Calculated properties

According to rev-vdW-DF2, HF precursor or reactant on an unpassivated cubic TaN (100) surface, distorted (coverage 0.65 per nm², reacted: split into F (on Ta) and H (on Ta), 1 F-H bond opened) (remark: the thin slab distorts; the surface is metastable, as it has a lower form) has a shortest bond from adsorbate F to surface Ta of 1.92 Å.